MnCoIr2 (space group C2/m) was studied in DFT (r2SCAN), where its E_form equals -0.16 eV per atom.

Co1 Ga1 Se3 (space group P21, no. 4) was studied in r2SCAN+rVV10, where its calculated min. direct gap equals 0.21 eV.

Within DFT (r2SCAN), Hf3 P4 (space group I-43d, no. 220) is found to have a ρ of 9.13 g/cm3, an energy relative to the most stable decomposition products of 156 meV atom⁻¹, an E_coh of 5.76 eV per atom and a DOS(EF) of 0.10 per eV per atom.

Mo1 O6 Y1 Zn2 (space group I41/acd, no. 142) was studied in DFT (r2SCAN), where its ρ equals 5.64 g/cm3, its energy relative to the most stable decomposition products equals 117 meV atom⁻¹ and its E_coh equals 5.28 eV per atom.

Al1 Ba2 N3 Sr1 (space group P21/m, no. 11) (no spin) was studied in DFT (r2SCAN), where its ρ equals 4.96 g/cm3 and its E_coh equals 4.24 eV per atom.

Within r2SCAN+rVV10, Ca2PbSnTeSe3 (space group R3m) is found to have a rigidity modulus of 31 GPa and a Young's modulus of elasticity of 78 GPa.

O5 Pt1 Sn3 (space group Pc, no. 7) was studied in r2SCAN+rVV10, where its net magnetic moment μ equals 0.00 μB per atom.

Ge2 Ir1 O6 (space group Pmn21, no. 31) was studied in DFT (r2SCAN), where its E_form equals -1.48 eV per atom.